DFT results

* a-As0.16Te0.58Se0.26: r2SCAN+rVV10 (remark: a learned potential made the glass; this method failed its lab check; its conductivities tend to be low) thermal conductivity at 300 K from Allen-Feldman theory 0.137 W/(m K), thermal diffusivity κ/(ρc) at 300 K 0.114 mm²/s
* a-SiMgYOxNy (Si:Mg:Y = 51:28:21, O:N = 72:28): HSE (remark: a learned potential made the glass) calculated electronic gap counting tail states 4.342 eV
* amorphous Si oxynitride with 45% N: r2SCAN+rVV10 (remark: a learned potential made the glass; this method failed its lab check; its conductivities tend to be low) thermal conductivity at 100 K from Allen-Feldman theory 0.428 W/(m K), thermal conductivity at 150 K from Allen-Feldman theory 0.659 W/(m K), thermal conductivity at 200 K from Allen-Feldman theory 0.833 W/(m K), thermal conductivity at 250 K from Allen-Feldman theory 0.966 W/(m K), thermal conductivity at 400 K from Allen-Feldman theory 1.21 W/(m K), thermal conductivity at 500 K from Allen-Feldman theory 1.30 W/(m K)
* amorphous Hf83La17 oxynitride with 31% N: r²SCAN (remark: a learned potential made the glass) ε(0) 23.710
* glassy 29.1La2O3·34HfO2·12.8Nb2O5·24.1TiO2: r²SCAN (remark: a learned potential made the glass) ε(0) 24.145
* a-SiBOxNy (Si:B = 90:10, O:N = 75:25): r2SCAN+rVV10 (remark: a learned potential made the glass) clamped-ion relative permittivity 2.50, static permittivity εs 4.57
* a-In0.91Sn0.09O1.54: r2SCAN+rVV10 (remark: a learned potential made the glass; this method failed its lab check; its conductivities tend to be low) thermal conductivity at 600 K from Allen-Feldman theory 0.923 W/(m K)
* a-B0.58Si0.3Y0.12O1.65: r2SCAN+rVV10 (remark: a learned potential made the glass) mass density (ρ) 2.527 g/cm3, Young's modulus of elasticity 49.033 GPa, average coordination number of the cations 3.767, average nearest-neighbor bond length 1.649 Å, formation energy per atom (E_form) -2.819 eV atom⁻¹
* amorphous Zn68Sn25Al7 oxide: r2SCAN+rVV10 (remark: a learned potential made the glass; this method failed its lab check; its conductivities tend to be low) thermal conductivity at 300 K from Allen-Feldman theory 0.795 W/(m K), thermal diffusivity κ/(ρc) at 300 K 0.297 mm²/s
* glassy 55.5SiO2·15.6Y2O3·28.9MgO: r²SCAN (remark: a learned potential made the glass) formation energy per atom (ΔEf) -3.174 eV atom⁻¹
* amorphous Si60Ca40 oxynitride with 19% N: r²SCAN (remark: a learned potential made the glass) ε(0) 8.832
* a-Hf0.84Al0.1La0.06O1.92: r²SCAN (remark: a learned potential made the glass) ε(0) 19.763